| compound | case | theory | remark | result |
|---|---|---|---|---|
| bare NiAl(110) | Cr atom (in C5CrO5; bonded to 5 C and O) of reacted Cr(CO)6 (split into C5CrO5 (on Al and Ni) and CO (on Ni)), coverage 1.08 per nm² | r2SCAN ΔSCF on r2SCAN+rVV10 geometries | not checked against measurements; other products may be lower; less sure for a transition metal in a compound | ΔEB(Cr 2p3/2) relative to Cr bound to 6 C in Cr(CO)6(g), with the adsorbate-free work function φ added to the Fermi-referenced EB -2.70 eV; initial-state Cr 2p3/2 binding energy shift (vs. Cr bound to 6 C in gaseous Cr(CO)6, work function of the adsorbate-free surface added) -0.25 eV; relaxation contribution to the Cr 2p3/2 chemical shift relative to Cr bonded to 6 C in the free Cr(CO)6 molecule, after addition of the adsorbate-free substrate's work function -2.45 eV |
| bare (0001)-oriented ruthenium surface | Cr atom (in C4CrO4; bonded to 4 C, and to 3 Ru of the surface) of reacted Cr(CO)6 (split into C4CrO4 (on Ru) and 2 × CO (on Ru)), surface coverage 0.99 nm⁻² | RPBE ΔSCF on r2SCAN+rVV10 geometries | not checked against measurements; other products may be lower; less sure for a transition metal in a compound | ΔEB(Cr 2p3/2) relative to Cr bound to 6 C in Cr(CO)6(g), with the adsorbate-free work function φ added to the Fermi-referenced EB -2.98 eV |